DFT results

| Crystal | Symmetry | System | Functional | Result | experimental value |
|---|---|---|---|---|---|
| monoclinic K3NaTh2O6 | C2/c | - | r2SCAN | magnetic moment per atom 0.00 μ_B/atom | - |
| orthorhombic Ni2FeSe2 | Ibam | - | r2SCAN | magnetic moment per atom 0.00 μ_B/atom | - |
| rhombohedral Ba3BiO3Br3 | R3m | - | r2SCAN | ε_∞ (r2SCAN) 3.42 | - |
| monoclinic Pb2GeSiO6 | P2_1/m | - | r2SCAN | mass density 6.44 g cm⁻³; E_hull (compound itself excluded from the hull) 38 meV per atom; cohesive energy per atom 5.09 eV per atom | - |
| chromatite (CaCrO4) | - | - | r²SCANh | ΔE_f -2.42 eV per atom | formation enthalpy = -1379 kJ/mol, or -2.382 eV/atom (tetragonal) |
| orthorhombic Li2O | Pnma | - | r2SCAN | incompressibility 80 GPa | bulk modulus = 188 GPa (anti-cottunite) |
| triclinic Tl3InAs2 | P-1 | spin-paired calculation | r²SCAN+rVV10 | incompressibility 33 GPa | - |
| super-tetragonal BiFeO3 | - | - | HSE06 | calculated minimum direct energy gap 3.17 eV | - |
| trigonal ZnIn2S4 | P-3m1 | - | r²SCAN+rVV10 | magnetic moment per atom 0.00 μ_B/atom | - |
| cubic AlMo4S8 | F-43m | - | PBE | magnetic moment per atom 0.08 μ_B/atom | - |
| cubic TlCoCl3 | Pm-3m | element: Co | r²SCAN+U+V | average U value from linear response theory with r²SCAN 6.02 eV; r2SCAN linear-response inter-site V averaged over the ligands 0.25 eV | - |
| triclinic LiWSe2 | P-1 | - | r2SCAN | modulus of rigidity (G) 46.9 GPa; modulus of elasticity 117 GPa | - |